DFT results

Crystal; System; Method; Shortest phosphorus-silicon distance [Å]; Shortest phosphorus-molybdenum distance [Å]; Bader partial charge on the P solute [e]; Grain boundary expansion relative to the clean boundary, measured along the boundary normal [Å]
MoSi₂ (C11b structure) with Si replaced by P at the (112)[11̄0] STGB; 1.22 solute atoms per nm²; DFT (r2SCAN); 2.27; 2.39; -1.02; -0.05